First-principles data

We ran HSE06-D3(BJ)//r2SCAN+rVV10 on Mo(CO)6 adsorbed on a full inhibitor layer of pivalic acid (bound by tBuCOOH + OH* → C5H9O2* + H2O; 3.6 per nm²) on amorphous Al2O3 with 7.2 OH per nm² (1.11 nm² cell) (remark: not checked against measurements; one patch of a glass that a learned potential made; the slab has a lower form) and found that its adsorption energy of the intact molecule, negative when bound is -0.40 eV. We ran HSE06-D3(BJ)//r2SCAN+rVV10 on RuO4 adsorbed on a full inhibitor layer of HCOOH (bound by HCOOH + OH* → CHO2* + H2O; 1.4 per nm²), less one molecule per cell, on methylated a-SiO2 representing SiOCH, with surface densities of 2.8 nm⁻² for Si-CH3 and 1.4 nm⁻² for OH (1.45 nm² of surface per supercell) (remark: not checked against measurements; one patch of a glass that a learned potential made; the slab may have a lower form) and found that its adsorption energy of the intact molecule, negative when bound is -0.64 eV. We ran rev-vdW-DF2//r2SCAN+rVV10 on MoCl5 adsorbed on a full inhibitor layer of benzotriazole (bound by benzotriazole → C6H4N3* + ½ H2; 5.0 per nm²) on pristine TiN(100) (1.78 nm² of surface per supercell) (remark: not checked against measurements; its electronic state is in doubt; the adsorbed precursor is ionized, so this holds only at about one per cell) and found that its adsorption energy of the intact molecule, negative when bound is -0.96 eV. We ran r2SCAN+rVV10 on RuO4 adsorbed on amorphous HfO2 slab terminated by 6.7 F per nm² (1.19 nm² of surface per supercell) (remark: not checked against measurements; one patch of a glass that a learned potential made; the slab has a lower form) and found that its adsorption energy of the intact molecule, negative when bound is -1.05 eV. When (cyclopentadienyl)tris(dimethylamido)hafnium adsorbed on a full inhibitor layer of C6H6 (bound by C6H6 → C6H5* + ½ H2; 2.7 per nm²), less one molecule per cell, on W (110), bare (1.48 nm² of surface per supercell) is calculated with rev-vdW-DF2//r2SCAN+rVV10 (remark: not checked against measurements), the adsorption energy of the intact molecule, negative when bound is -1.77 eV. When tetrakis(dimethylamido)hafnium adsorbed on a full inhibitor layer of acetic acid (bound by AcOH → C2H3O2* + H*; 3.2 per nm²), less one molecule per cell, on clean (001) surface of C54-type TiSi2 (1.57 nm² of surface per supercell) is calculated with optB88-vdW//r2SCAN+rVV10 (remark: not checked against measurements; the slab has a lower form), the adsorption energy of the intact molecule, negative when bound is -1.80 eV. When HfCl4 adsorbed on a full inhibitor layer of acetic acid (bound by AcOH + OH* → C2H3O2* + H2O; 4.1 per nm²), less one molecule per cell, on a-TiO2 with a surface OH coverage of 4.1 per nm² (1.46 nm² of surface per supercell) is calculated with ωB97M-V//r2SCAN+rVV10 (remark: not checked against measurements; one patch of a glass that a learned potential made), the adsorption energy of the intact molecule, negative when bound is -1.25 eV. When aniline adsorbed on Cu (110), bare (1.08 nm² of surface per supercell) is calculated with r2SCAN+rVV10, the adsorption energy of the intact molecule, negative when bound is -1.70 eV. We ran r2SCAN+rVV10 on H2 adsorbed on a full inhibitor layer of methanethiol (bound by MeSH → CH3S* + ½ H2; 7.8 per nm²) on bare Mo(110) (1.54 nm² cell) (remark: this method missed its lab check on layers' densities and losses) and found that its adsorption energy of the intact molecule, negative when bound is -0.04 eV. We ran r2SCAN+rVV10 on (cyclopentadienyl)tris(dimethylamido)hafnium adsorbed on a full inhibitor layer of aniline (bound by aniline → C6H6N* + ½ H2; 1.9 per nm²), less one molecule per cell, on Ru (0001), bare (1.57 nm² of surface per supercell) (remark: not checked against measurements) and found that its adsorption energy of the intact molecule, negative when bound is -2.56 eV. When H2 adsorbed on β-Si3N4(0001) with 6.0 OH and 6.0 NH per nm², carrying the product of Ru(dmbd)(CO)3 → Ru(dmbd)(CO)2* + CO (1.50 nm² cell) is calculated with optB88-vdW//r2SCAN+rVV10 (remark: not checked against measurements; the slab has a lower form), the adsorption energy of the intact molecule, negative when bound is -0.11 eV. We ran optB88-vdW//r2SCAN+rVV10 on tetrakis(dimethylamido)hafnium adsorbed on a full inhibitor layer of bis(dimethylamino)dimethylsilane (bound by SiMe2(NMe2)2 + H* → SiC4H12N* + C2H7N; 3.1 per nm²), less one molecule per cell, on amorphous Ta2O5 with 4.7 OH per nm² (1.27 nm² cell) (remark: not checked against measurements; one patch of a glass that a learned potential made; the slab has a lower form) and found that its adsorption energy of the intact molecule, negative when bound is -1.12 eV.